Calculated properties

At the r²SCAN level, ternary skutterudite Rh2Ge3Se3 (space group R-3) shows a calculated least direct gap slope with log volume of -2.27 eV and a hydrostatic bulk modulus of 110 GPa.